{"formula": "Mn3Ta2O8", "sg": "I41/a", "xc": "r²SCAN", "cohesion energy [eV per atom]": 6.30}
{"formula": "demicheleite-(Br) (bismuth thiobromide)", "xc": "r²SCAN", "cohesion energy [eV per atom]": 2.81}
{"formula": "CuSO4", "sg": "Pnma", "xc": "r²SCAN", "cohesion energy [eV per atom]": 4.22, "experiment": "cohesive energy 2385.2 kJ/mol (standard enthalpy of atomisation at 298 K)"}
{"formula": "K2Sn2S5", "sg": "C2/c", "xc": "r²SCAN+rVV10", "cohesion energy [eV per atom]": 3.62}
{"formula": "Ni2TiAl", "sg": "Fm-3m", "xc": "r²SCAN", "cohesion energy [eV per atom]": 5.02}
{"formula": "B19 TiPd", "sg": "Pmma", "xc": "r²SCAN+rVV10", "cohesion energy [eV per atom]": 5.23}
{"formula": "BaLa2ZnO5", "sg": "I4/mcm", "xc": "r²SCAN+rVV10", "cohesion energy [eV per atom]": 6.09}
{"formula": "orthorhombic platinum monosilicide", "xc": "r²SCAN", "cohesion energy [eV per atom]": 5.86}